Within r2SCAN+rVV10, MgZnS2 (Pna2_1) (temperature: 300) is found to have a κph ∥ c (300 K, BTE, r2SCAN) of 13.68 W m⁻¹ K⁻¹.
Within r2SCAN+rVV10, InAsSe (P-1) (temperature: 300) is found to have a κph ∥ c (300 K, BTE, r2SCAN) of 0.85 W m⁻¹ K⁻¹.
BiIrS (P2_13) (temperature: 300, grain: 20) was studied in r2SCAN+rVV10, where its κph ∥ c (300 K, BTE, r2SCAN) equals 18.75 W m⁻¹ K⁻¹.
CuMg2GaSe4 (I-4) (temperature: 300, grain: 20) was studied in r²SCAN, where its κph ∥ c (300 K, BTE, r2SCAN) equals 6.44 W m⁻¹ K⁻¹.